α-YSF
functional: r2SCAN
band gap's slope at 300 K: -0.28 meV/K
band gap's zero point shift: -149 meV
band gap's shift at 300 K: -189 meV
band gap's change from 0 to 300 K: -40 meV
mean electronic permittivity: 5.30

Cu3NbSe2S2 (Cmm2)
functional: r2SCAN
band gap's slope at 300 K (by vibrations at a fixed lattice): -0.24 meV/K
band gap's zero point shift (by vibrations at a fixed lattice): -37 meV
band gap's shift at 300 K (by vibrations at a fixed lattice): -88 meV

RbNbTe2 (P-6m2)
functional: r2SCAN
band gap's slope at 300 K: -0.28 meV/K
band gap's zero point shift: -37 meV
band gap's shift at 300 K: -98 meV
band gap's change from 0 to 300 K: -61 meV
mean electronic permittivity: 12.60

Na3AlP2 (Ibam)
functional: r2SCAN
band gap's slope at 300 K (by vibrations at a fixed lattice): -0.51 meV/K
band gap's zero point shift (by vibrations at a fixed lattice): -168 meV
band gap's shift at 300 K (by vibrations at a fixed lattice): -268 meV

Ag3AuSe2 (I4132)
functional: r2SCAN
band gap's slope at 300 K (by thermal expansion): -0.08 meV/K
band gap's zero point shift (by thermal expansion): -6 meV
band gap's shift at 300 K (by thermal expansion): -28 meV

ordered MgSn0.5Ge0.5P2 (I-4)
functional: r2SCAN
band gap's slope at 300 K: -0.47 meV/K
band gap's zero point shift: -96 meV
band gap's shift at 300 K: -190 meV
band gap's change from 0 to 300 K: -94 meV
mean electronic permittivity: 8.30

ordered Ga0.25Al0.75N (Cm)
functional: r2SCAN
band gap's slope at 300 K (by vibrations at a fixed lattice): -0.39 meV/K
band gap's zero point shift (by vibrations at a fixed lattice): -326 meV
band gap's shift at 300 K (by vibrations at a fixed lattice): -385 meV

ZnTe
functional: r2SCAN
band gap's slope at 300 K (by vibrations at a fixed lattice): -0.33 meV/K
band gap's zero point shift (by vibrations at a fixed lattice): -37 meV
band gap's shift at 300 K (by vibrations at a fixed lattice): -116 meV

ferroelectric orthorhombic HfO2
functional: r2SCAN
band gap's slope at 300 K (by thermal expansion): -0.03 meV/K
band gap's zero point shift (by thermal expansion): -13 meV
band gap's shift at 300 K (by thermal expansion): -18 meV

IrSbTe (P213)
functional: r2SCAN
band gap's slope at 300 K (by thermal expansion): 0.04 meV/K
band gap's zero point shift (by thermal expansion): 6 meV
band gap's shift at 300 K (by thermal expansion): 15 meV

PrCdSbO (P4/nmm)
functional: r2SCAN
remark: 4f levels left out
band gap's slope at 300 K (by vibrations at a fixed lattice): -0.26 meV/K
band gap's zero point shift (by vibrations at a fixed lattice): -72 meV
band gap's shift at 300 K (by vibrations at a fixed lattice): -130 meV

Mg3MoO6 (R3)
functional: r2SCAN
band gap's slope at 300 K: -0.94 meV/K
band gap's zero point shift: -719 meV
band gap's shift at 300 K: -853 meV
band gap's change from 0 to 300 K: -134 meV
mean electronic permittivity: 4.30